Simulation summary

Calculations on a neutral vacancy on the tin sublattice (site 3 of 6) in GeSiSn<sub>3</sub> (No. 8) (30-site supercell, all Δμ = 0 relative to the elemental phases) with vdW-DF2 (remark: doubtful) yield an E<sub>f</sub> of 1.62 eV.

Calculations on a neutral Ag-on-Pt antisite in LaPt2Ag3 (P6/mmm) (36-atom cell, from the pure elements) with optB86b-vdW (remark: doubtful: it includes the strain energy of another functional's geometry) yield an E<sub>f</sub> of 0.51 eV.

With PET-OMat-S (machine-learned potential), we obtain for a neutral vacancy on the arsenic sublattice (site 3 of 3) in As<sub>3</sub>Ga<sub>6</sub>InP<sub>4</sub> (No. 8) (42-site supercell, all Δμ = 0 relative to the elemental phases) an E<sub>f</sub> of 2.91 eV.

With hybrid DFT (HSE06), we obtain for a neutral vacancy on the niobium sublattice (site 1 of 3) in Nb<sub>3</sub>Mo<sub>3</sub>Al<sub>2</sub>C<sub>4</sub> (niobium molybdenum aluminum carbide) (No. 156) (48-site supercell, all Δμ = 0 relative to the elemental phases) (remark: doubtful: it includes the strain energy of another functional's geometry) an E<sub>f</sub> of 3.57 eV.

Calculations on a neutral vacancy on the magnesium sublattice in AgAu<sub>2</sub>Mg<sub>2</sub>Sc<sub>2</sub>Zn (No. 115) (32-site supercell, all Δμ = 0 relative to the elemental phases) with DFT (r2SCAN) yield an E<sub>f</sub> of 1.80 eV.

Calculations on a neutral In-on-Pt antisite in Sc4PtIn3 (P4/mmm) (32-atom cell, from the pure elements) with DFT (r2SCAN) yield an E<sub>f</sub> of 1.98 eV.

Calculations on a neutral vacancy on the oxygen sublattice (next to 2 Ti) in Ba<sub>3</sub>Ti<sub>2</sub>SnO<sub>9</sub> (barium titanium tin oxide) (No. 164) (30-site supercell, all Δμ = 0 relative to the elemental phases) with SevenNet-l3i5 (machine-learned potential) yield an E<sub>f</sub> of 5.37 eV.

Calculations on a neutral Al-on-Lu antisite in LuCuAl (P31m) (27-atom cell, from the pure elements) with PET-OMat-S (machine-learned potential) yield an E<sub>f</sub> of 1.14 eV.

With MACE-MPA-0 (machine-learned potential), we obtain for a neutral Bi vacancy in SrCuBiS3 (Cmcm) (36-atom cell, from the pure elements) an E<sub>f</sub> of 1.99 eV.

Calculations on a neutral vacancy on the germanium sublattice (site 6 of 6) in Ge<sub>8</sub>S<sub>3</sub>Se<sub>5</sub> (No. 1) (32-site supercell, all Δμ = 0 relative to the elemental phases) with MACE-MPA-0 (machine-learned potential) (remark: doubtful: it includes the strain energy of another functional's geometry) yield an E<sub>f</sub> of 0.55 eV.

Calculations on a neutral H interstitial in NaYO2 (C2/c) (32-atom cell, from the pure elements) with DFT (r2SCAN) (remark: doubtful: it includes the strain energy of another functional's geometry) yield an E<sub>f</sub> of 2.76 eV.

With MACE-MPA-0 (machine-learned potential), we obtain for a neutral vacancy on the gallium sublattice in intermetallic BaGa (No. 139) (64-atom simulation cell, Ba-rich chemical potentials) an E<sub>f</sub> of 0.52 eV.

Calculations on a neutral copper antisite on the indium site in CuInAl<sub>4</sub>O<sub>8</sub> (copper indium aluminum oxide) (No. 216) (56-site supercell, all Δμ = 0 relative to the elemental phases) with r2SCAN+rVV10 yield an E<sub>f</sub> of 1.28 eV.

With vdW-DF2, we obtain for a neutral native germanium interstitial in Ge<sub>7</sub>Si<sub>6</sub>Sn<sub>3</sub> (No. 160) (48-site supercell, all Δμ = 0 relative to the elemental phases) (remark: doubtful: it includes the strain energy of another functional's geometry) an E<sub>f</sub> of 3.25 eV.

With DFT (PBEsol), we obtain for a neutral vacancy on the copper sublattice in K<sub>2</sub>CuIrH<sub>6</sub> (potassium copper iridium hydride) (No. 164) (60-site supercell, all Δμ = 0 relative to the elemental phases) (remark: doubtful: the cell's symmetry or starting geometry may have kept it from a lower structure) an E<sub>f</sub> of 1.08 eV.

With r2SCAN+rVV10, we obtain for a neutral Rh vacancy (next to 2 Pt and 10 Rh) in Rh5Pt (P-62m) (36-atom cell, Rh-rich) (remark: doubtful: it includes the strain energy of another functional's geometry) an E<sub>f</sub> of 1.59 eV.